[DFT (r2SCAN)] orthorhombic Ni2Ta [Cmmm]: density = 12.87 g/cm³, mean distance to the nearest neighbour = 2.576 Å, lattice constant a = 3.657 Å, lattice constant b = 11.43 Å, lattice constant c = 3.685 Å, mean distance from the Ni site to its 12 nearest neighbours = 2.622 Å
[mBEEF] monoclinic BeCaSe2 [Cm] (remark: doubtful): electron effective mass = 0.68 m_e
[DFT (PBEsol)] rhombohedral K2Li2P2Sr [R-3m]: elastic constant C44 = 1.44 GPa, Poisson's ratio (Hill average) = 0.186
[MACE-MPA-0 (machine-learned potential)] tetragonal IrO4W [I41md]: volume = 11.7 Å³/atom
[DFT-LDA] Hg3ZnTe4 [Pm]: formation energy = -0.14 eV/atom
[DFT (r2SCAN)] orthorhombic ordered Sc0.5In0.5N [Pmmn], external pressure of 4 GPa: volume = 11.8 Å³/atom
[PET-OMAD-S (machine-learned potential)] orthorhombic CuPt3 [Pmmm]: volume = 14.2 Å³/atom
[DFT (r2SCAN)] trigonal BaNiO6Ru [P312] (remark: without LO-TO splitting): highest zone-center phonon = 711 cm-1
[MS1] hexagonal InScZr [P63/mmc]: density of states within about 0.2 eV of the Fermi level = 1.391 states/eV per atom
[BEEF-vdW] Au2CuAgIn8 [I4/mmm]: volume = 25.5 Å³/atom
[DFT-LDA] Sc4C3 [I-43d] (remark: doubtful: it includes the strain energy of another functional's geometry): formation energy = -0.56 eV/atom
[DFT (r2SCAN)] tetragonal ErFTe [P4/nmm]: formation energy = -2.63 eV/atom
[DFT (PBEsol)] hexagonal Hg3Ni2Zr [P6/mmm]: elastic constant C33 = 196.0 GPa, elastic constant C44 = 50.53 GPa, Poisson's ratio (Hill average) = 0.377, longitudinal speed of sound in a polycrystal = 3.762 km/s, transverse speed of sound in a polycrystal = 1.670 km/s, elastic Debye temperature = 214.2 K
[optPBE-vdW] tetragonal CSi [P-4m2]: density of states within about 0.2 eV of the Fermi level = 0.265 states/eV per atom
[hybrid DFT (HSE06)] BaVN3 [Cmcm], at 4 GPa (remark: doubtful): calculated smallest direct gap = 0.432 eV
[SevenNet-l3i5 (machine-learned potential)] Sr2NiSi3 [Pmm2]: volume = 22.2 Å³/atom